DFT results

DFT (r2SCAN) predicts that oxygen at the nitrogen position next to zirconium at the aluminum position in AlN (aluminum nitride) (in the q = -2 charge state) has a mean Bader charge on 2 Al atoms at 2.0 Å from the defect centre of 2.21 e, a net Bader charge of one aluminum atom located 2.5 Å from the centre of the defect of 1.35 e, a net Bader charge of one nitrogen atom located 2.5 Å from the centre of the defect of -2.24 e, a net Bader charge of one nitrogen atom located 2.7 Å from the centre of the defect of -2.40 e, a net Bader charge of one aluminum atom located 2.9 Å from the centre of the defect of 2.40 e and a partial charge q from Bader analysis of one N atom 3.0 Å away from the defect center, the lower in signed value of 2 types there of -2.36 e.